Calculated properties

LAK run on CaSb2 (calcium diantimonide) in P21/m, r2SCAN structure, axes b < a < c (remark: without dispersion, so weakly bound layers or chains may lie too far apart) finished: Fermi velocity averaged over the Fermi surface = 5.40 ×10⁵ m/s